First-principles data

[ωB97M-V/SMD//B3LYP-D4 with no outer waters] [La(NH2OH)(OH)(H2O)6]2+ (solvent: water), square antiprismatic, singlet, ligand bound by 1 amine N, protonated at O on N; ligand, in any protonation state: hydroxylamine: Wiberg index of the lanthanum–amine nitrogen bond = 0.25, bond order between lanthanum and coordinated OH⁻ from Wiberg analysis = 0.50, min. La–O(aqua) Wiberg bond order (WBO) = 0.24, greatest La–Ow Wiberg index among the water ligands = 0.25